Compound	Symmetry	Functional	Mixing energy relative to K<sub>4</sub>Na<sub>2</sub>PSb and K<sub>4</sub>Na<sub>2</sub>PBi in the P-6m2 structure [meV atom⁻¹]
K<sub>8</sub>Na<sub>4</sub>P<sub>2</sub>BiSb	Imm2	DFT (PBEsol)	0.200